We ran PET-MAD-S 1.6 (machine-learned potential) on a 2D form of tin diselenide and found that its in-plane ⟨Y2D⟩ is 57.02 N/m.
When a 2D form of arsenic is calculated with PET-OMat-S (machine-learned potential), the in-plane ⟨Y2D⟩ is 34.76 N/m.
When a 2D form of tungsten dioxide is calculated with GGA-PBEsol, the in-plane ⟨Y2D⟩ is 244.3 N/m.
We ran MACE-MPA-0 (machine-learned potential) on a sheet of HfTiSeSTe2 and found that its in-plane ⟨Y2D⟩ is 49.27 N/m.
When a 2D form of bismuth selenide is calculated with GGA-PBEsol, the in-plane ⟨Y2D⟩ is 61.95 N/m.
We ran optB88-vdW on a sheet of ZrS2 and found that its in-plane ⟨Y2D⟩ is 75.04 N/m.
When a 2D form of germanium diselenide is calculated with GGA-PBE, the in-plane ⟨Y2D⟩ is 48.31 N/m.
When a 2D form of GeSSe is calculated with GGA-PBEsol (remark: doubtful: the smearing may have much effect on the result), the in-plane ⟨Y2D⟩ is 32.83 N/m.
We ran PET-OMAD-S (machine-learned potential) on a 2D form of germanium telluride and found that its in-plane ⟨Y2D⟩ is 37.14 N/m.
When a 2D form of manganese(II) iodide is calculated with SevenNet-l3i5 (machine-learned potential), the in-plane ⟨Y2D⟩ is 15.47 N/m.
When a 2D form of boron nitride is calculated with MACE-MPA-0 (machine-learned potential), the in-plane ⟨Y2D⟩ is 173.9 N/m.
We ran MACE-MPA-0+D3(BJ) (machine-learned potential) on a 2D form of InSbSe2Te and found that its in-plane ⟨Y2D⟩ is 39.18 N/m.
We ran PBE+D3 on a 2D form of bismuth sulfide and found that its in-plane ⟨Y2D⟩ is 67.22 N/m.
When a 2D form of antimony is calculated with PBEsol+D3(BJ), the in-plane ⟨Y2D⟩ is 40.26 N/m.
We ran Stillinger-Weber (force field) on a 2D form of tungsten ditelluride and found that its in-plane ⟨Y2D⟩ is 83.68 N/m.
We ran PET-OMat-S (machine-learned potential) on a 2D form of TiSeTe and found that its in-plane ⟨Y2D⟩ is 38.28 N/m.
We ran GGA-PBE on a 2D form of molybdenum disulfide and found that its in-plane ⟨Y2D⟩ is 123.6 N/m.
When a 2D form of gallium(II) sulfide is calculated with GGA-PBEsol, the in-plane ⟨Y2D⟩ is 83.77 N/m.
When a 2D form of indium monotelluride is calculated with PET-MAD-S 1.6 (machine-learned potential), the in-plane ⟨Y2D⟩ is 41.28 N/m.
When a 2D form of Ge2SSe is calculated with GGA-PBEsol, the in-plane ⟨Y2D⟩ is 43.35 N/m.
When a 2D form of BiSbSe2Te is calculated with MACE-MPA-0 (machine-learned potential), the in-plane ⟨Y2D⟩ is 44.39 N/m.
We ran LDA on a 2D form of InGaTe2 and found that its in-plane ⟨Y2D⟩ is 53.12 N/m.
We ran revPBE on a 2D form of molybdenum diselenide and found that its in-plane ⟨Y2D⟩ is 96.11 N/m.
We ran PET-OMat-S (machine-learned potential) on a 2D form of GeSb2Se4 and found that its in-plane ⟨Y2D⟩ is 55.64 N/m.